Formula & Symmetry & Case & Functional & Remark & Result \\
\hline
TiNb$_2$MoSi$_8$ & #21 & neutral Si-site vacancy (VSi) (next to 1 Mo, 2 Nb, 9 Si and 2 Ti), calculated in a cell of 24 atoms & r²SCAN & - & density of states within about 0.4 eV of the Fermi energy 0.358 states/eV per atom \\
ordered HfSSe$_{0.5}$Te$_{0.5}$ & #156 & - & rVV10 & doubtful & density of states within about 0.4 eV of the Fermi energy 0.210 states/eV per atom \\
KIn$_3$ & #225 & (110) face, t$_{film}$ = 8.0 Å & GGA-PBEsol & - & γ$_{surf}$ 0.29 J/m² \\
Ga$_3$PAs$_2$ & #156 & Ge on the P site (GeP), +0.5% (0001) biaxial strain ({111} of the parent cubic lattice), 1 out of 4 replaced & GGA-PBE & - & substitution energy 1.32 eV \\